Computed values

| Crystal | Symmetry | Case | Theory | Remark | Result |
|---|---|---|---|---|---|
| Pb3 S2 Se3 Sn2 | R3m, No. 160 | (11-20) face, 8.4 Å film | PBEsol | doubtful: the cells may differ in a second way, such as a distortion that only some of them made, so their differences needn't come from the stated change | ionization potential 4.5 eV |
| zinc blende InN | - | F(N) center, 1 in 16 | r2SCAN | - | substitution energy -1.9 eV |
| cotunnite HfO2 | Pnma | Lu substituting for Hf, 1 in 8 | HSE06 | doubtful | net spin moment of the cell 0.500 μB; largest spin moment on one atom 0.092 μB |
| I2 Pb3 S2 | C2/m, No. 12 | (001) face, 16.2 Å film | PBEsol | - | computed smallest direct gap 1.471 eV |
| Hf4 S1 Se9 Zr1 | Cm, No. 8 | - | HSE06+D3(BJ) | - | computed band gap 1.1 eV |
| Sb3 Se4 | - | neutral Va(Sb) center (site 1 of 2) in a sheet, 28-atom cell, Sb-rich | r2SCAN | doubtful: it includes the strain energy of another functional's geometry | formation energy -1.3 eV |
| Ba1 Ca1 Se4 Sr2 | P2/m, No. 10 | Sb(Se) center (next to 2 Ba, 1 Ca and 3 Sr), 1 in 16 | HSE06 | doubtful | computed widest gap near the Fermi level 1.231 eV; computed gap between filled and empty levels 0.816 eV |
| ScHfPd6 | P63/mmc | neutral Sc-on-Pd antisite (site 2 of 2), 32-atom cell | PBEsol | - | density of states within about 0.4 eV of the Fermi level 0.329 states/eV per atom |
| Ag1 Cs2 F5 | P4/mmm, No. 123 | neutral Va(F) center (5-fold site), 32-atom cell | HISS | - | computed gap between filled and empty levels 2.430 eV; net spin moment of the cell 1 μB; largest spin moment on one atom 0.671 μB |
| F6 Ru1 Tl1 | R-3m, No. 166 | - | r2SCAN+SOC | - | net magnetic moment 0.4 μB per atom |
| As2 Ga1 In5 P4 | P3m1, No. 156 | neutral As(P) center (site 2 of 4), 36-atom cell | r2SCAN | - | mean outward shift of the defect site's first shell of neighbours 0.060 Å; largest shift of a host atom 0.062 Å |
| NiAs-type TiSe | - | Mo(Ti) center, 1 in 18 | TM | doubtful: it includes the strain energy of another functional's geometry | substitution energy 2.1 eV |
| PtCo3Al4 | Im-3m | - | rVV10 | - | volume 13 Å³ per atom |
| Co1 Ni1 Pt2 | - | (100) slab, about 9 Å thick ({110} on the underlying tetragonal axes), with Pd for the outermost Pt | PBEsol | - | density of states within about 0.2 eV of the Fermi level 1.411 states/eV per atom; spin polarisation near the Fermi level -61.75 %; largest spin moment on one atom 2.102 μB |
| Hf5 K4 O12 | P-3m1, No. 164 | neutral Va(O) center (3-fold site), 42-atom cell, from the pure elements | SOGGA | doubtful: it includes the strain energy of another functional's geometry | formation energy 6.4 eV |
| fluorite NpO2 | - | (110) face, 5.6 Å film | MACE-MPA-0 (machine-learned potential) | - | surface energy 1.3 J/m² |